Simulation summary

tetragonal PdIn$_{2}$ (No. 140), neutral In vacancy defect, 24-atom cell, In-rich by r2SCAN meta-GGA => formation energy 1.09 eV